At the r²SCAN+U+rVV10 level, N$_2$H$_8$MnSO$_4$F$_3$ in P2$_1$/c shows a largest local spin moment inside an integration sphere of 3.24 Bohr magnetons, an average spin splitting in the highest 1 eV of occupied states of 0.001 eV, an average spin splitting in the lowest 1 eV of unoccupied states of 0.002 eV and an E(best non-AM order) − E(best AM order) of 0.0 meV per magnetic atom.
At the r²SCAN+U level, Co$_2$LiF$_6$ in P4$_2$nm shows a largest local spin moment inside an integration sphere of 3.12 Bohr magnetons, an average spin splitting in the highest 1 eV of occupied states of 0.038 eV, an average spin splitting in the lowest 1 eV of unoccupied states of 0.040 eV and an E(best non-AM order) − E(best AM order) of 2.2 meV per magnetic atom.